Simulation summary

Calculations on intermediate IM2 in the W-O bond-breaking reaction of HF2⁻(aq) with the WO3 model cluster WO2(OH)-OWO2OH (2 further explicit waters, etchant at 1 mol/L, a path on which the metal first binds the new group; at this point: with the bond whole and a new group other than water on the metal) with ωB97M-V/SMD//B3LYP-D4 yield a WBI(W–O_leaving) of 0.79, an intrinsic atomic orbital (IAO) charge on the W center of 2.11 e and a net atomic charge of the leaving O from IAO population analysis of -0.83 e.
Calculations on the third transition state in the aqueous cleavage of the W-O bond of WO2(OH)-OWO2OH (a cluster model of WO3) by F⁻ (4 further explicit waters, etchant at 1 mol/L, a path on which the metal first binds the new group; at this point: W-O breaks) with ωB97M-V/SMD//B3LYP-D4 yield a WBI(W–O_leaving) of 0.03, an intrinsic atomic orbital (IAO) charge on the W center of 2.13 e and a net atomic charge of the leaving O from IAO population analysis of -0.85 e.